Computed values

| formula | system | method | ⟨Nb–C⟩ [angstrom] | minimum intermolecular C–H distance [angstrom] | intermolecular d_min(H···H) [angstrom] | intermolecular d_min(C···C) [angstrom] |
|---|---|---|---|---|---|---|
| solid Nb(C7H7)(C5H4Me) (C7H7 has SMILES C1=CC=C[CH-]C=C1) | molecular crystal, space group P21/c, 4 formula units per primitive cell, hypothetical packing copied from the Ta analogue | rev-vdW-DF2 | 2.352 | 2.56 | 2.19 | 3.55 |